Computed values

Mo₅TaW₂ (P4₂/mmc) / optB88-vdW (remark: doubtful: it includes the strain energy of another functional's geometry) / formation energy: -0.07 eV/atom
AlCaCu (Pnma) / hybrid DFT (HSE06) (remark: doubtful: it includes the strain energy of another functional's geometry) / formation energy: -0.27 eV/atom
RhRuTe₄ (P2₁/c) / DFT (PBEsol) / formation energy: -0.39 eV/atom
AsC₂Hf₄Te (P6̄m2) / rev-vdW-DF2 (remark: doubtful: it includes the strain energy of another functional's geometry) / formation energy: -1.00 eV/atom
HfS₁₂Sn₄Zr₃ (Pm) / DFT (PBEsol) / formation energy: -1.17 eV/atom
SrMg2Ti2O7 (Cm) / DFT (r2SCAN) / formation energy: -3.20 eV/atom
AsBaCdF (P4/nmm) / PET-MAD-S 1.6 (machine-learned potential) / formation energy: -2.11 eV/atom
Co₂FeMn (I4̄m2) / AM05 (remark: doubtful: it includes the strain energy of another functional's geometry) / formation energy: 0.07 eV/atom
LaRh₉Sc₂ (C2/m) / vdW-DF3-opt2 (remark: doubtful: it includes the strain energy of another functional's geometry) / formation energy: -0.51 eV/atom
C₄MoTi₃ (I4/mmm) / PET-OMat-S (machine-learned potential) / formation energy: -0.71 eV/atom
CrPt₅ (Cm) / MS-PBEl (remark: doubtful: it includes the strain energy of another functional's geometry) / formation energy: -0.11 eV/atom
Co₃CuNi (Cm) / PET-OMat-S (machine-learned potential) / formation energy: 0.08 eV/atom
AuCaScTe₃ (P2₁/m) / r2SCAN-L (remark: doubtful: it includes the strain energy of another functional's geometry) / formation energy: -1.14 eV/atom
AsIn₅PSb₃ (Imm2) / DFT (r2SCAN) / formation energy: -0.26 eV/atom
MgPb₇S₇Se (Cm) / DFT (PBEsol) / formation energy: -0.64 eV/atom
Ag4Sn (I4/m) / MS-PBEl (remark: doubtful: it includes the strain energy of another functional's geometry) / formation energy: -0.04 eV/atom
PRuSrZn (P4/nmm) / DFT (PBEsol) / formation energy: -0.61 eV/atom
Al₄CaMg₄N₈Sr (P1) / MS2 (remark: doubtful: it includes the strain energy of another functional's geometry) / formation energy: -1.18 eV/atom
As₃Ga₃In₂Sb₂ (Imm2) / DFT (r2SCAN) / formation energy: -0.30 eV/atom
Mn₄NbTi₃ (Pmmm) / DFT (r2SCAN) (remark: doubtful: it includes the strain energy of another functional's geometry) / formation energy: -0.05 eV/atom
BCaRu (P4/nmm) / PET-OMat-S (machine-learned potential) / formation energy: -0.29 eV/atom
CSi₂ (I4₁/amd) / hybrid DFT (HSE06) (remark: doubtful: it includes the strain energy of another functional's geometry) / formation energy: 0.21 eV/atom
Al₃CoPd₂ (P4/mmm) / hybrid DFT (HSE06) (remark: doubtful: it includes the strain energy of another functional's geometry) / formation energy: -0.87 eV/atom
BGeMn₆Si (P6̄) / SOGGA / formation energy: -0.34 eV/atom
Cu₆La₂Sr (P6/mmm) / BEEF-vdW (remark: doubtful: it includes the strain energy of another functional's geometry) / formation energy: -0.19 eV/atom
Bi4SeTe5 (Imm2) / DFT (PBEsol) / formation energy: -0.09 eV/atom
Rb2CuAgZn2S4 (C2/m) / DFT (r2SCAN) / formation energy: -0.91 eV/atom
ScMnPt2 (I4/mmm) / hybrid DFT (HSE06) (remark: doubtful: it includes the strain energy of another functional's geometry) / formation energy: -1.13 eV/atom
Au₃CuPd₂Sn₆ (C2/m) / hybrid DFT (HSE06) (remark: doubtful: it includes the strain energy of another functional's geometry) / formation energy: -0.30 eV/atom
Bi₂GaHf₆ (P6̄2m) / LAK (remark: doubtful: it includes the strain energy of another functional's geometry) / formation energy: -0.19 eV/atom
CdKLiO₂ (C2/m) / DFT (r2SCAN) / formation energy: -1.50 eV/atom
CoNi₂Pd₃Ti₆ (Cmmm) / optB86b-vdW (remark: doubtful: it includes the strain energy of another functional's geometry) / formation energy: -0.46 eV/atom